First-principles data

Within WC, AlMnRuTi (No. 216) is found to have a net magnetization of 0.48 μB per atom.
AuS2Sb (No. 2) was studied in PBEsol, where its directional harmonic mean hole mass ⟨1/m_h*⟩⁻¹ equals 0.392 m₀, its shear modulus (VRH average) equals 9.58 GPa, its VRH-averaged elastic modulus E equals 24.78 GPa, its ν_VRH equals 0.293 and its longitudinal sound velocity v_l (polycrystalline) equals 2.279 km s⁻¹.
Within PBE0, the neutral Ge self-interstitial in Ag2FeGeSe4 (No. 31) (calculated in a cell of 32 atoms) (remark: doubtful) is found to have a calculated widest band gap in the vicinity of the Fermi level of 0.224 eV, a calculated energy gap between occupied and unoccupied states of 0.000 eV, a total spin magnetic moment of the cell of 0.500 μB and a largest single-site spin moment (m_max) of 3.431 μB.
A neutral Sb-on-As antisite defect (site 3 of 5) in ordered Ga0.25Al0.75As0.625Sb0.375 (No. 8) (48-atom supercell, referenced to the pure elements) was studied in PBEsol (remark: doubtful: it relaxed to a cell whose proportions differ from the given one's by over 8%), where its defect formation energy equals 0.64 eV.